Computed values

crystal & space group & method & result \\
\hline
Ca(SCN)$_{2}$·4H$_{2}$O & P3$_{2}$21, No. 154 & r2SCAN+rVV10 & S quadrupolar coupling constant C$_{Q}$ (absolute value) 36.6 MHz; highest NQR transition frequency for S 18.3 MHz \\
LiCmOSe & P4/nmm, No. 129 & r2SCAN & O quadrupolar coupling constant C$_{Q}$ (absolute value) 0.211 MHz; highest NQR transition frequency for O 0.063 MHz; electric field gradient (EFG) V$_{zz}$ at selenium nuclei -1.12 ×10²¹ V/m²; η of the EFG at Se 0.00 \\